DFT results

Formula; Symmetry; System; Method; Minimum P–As interatomic distance in charge state +2 [Å]; off-center displacement of P (charge state +2) [Å]; Minimum P–As interatomic distance in charge state +1 [Å]; off-center displacement of P (charge state +1) [Å]; Minimum P–Sb interatomic distance in charge state 0 [Å]; off-center displacement of P (charge state 0) [Å]
ordered AlSb0.5As0.5; P-4m2, No. 115; P_Al center, ordered alloy; DFT-HSE06; 2.42; 0.02; 2.53; 0.03; 2.59; 0.09